First-principles data

interstitial H near the Si(110)/SiO$_2$ interface (1.5 Å into Si from interface 1, 2 Si bonds at q = +1, 1 Si bonds at q = -1) was studied in TASK (remark: one site in one model; one charge is only metastable; the same calculation in HSE06 missed its lab check), where its thermodynamic charge-state transition energy (+1/0) from the top of the silicon valence band equals 1.16 eV.